First-principles data

Crystal  Symmetry  Theory  Mean atomic volume [A^3/atom]
FeVS2Se2  P-6m2  PBE+D3(BJ)  17.3
B2Al5P2As5  R3m, rhombohedral  DFT (PBE)  20.1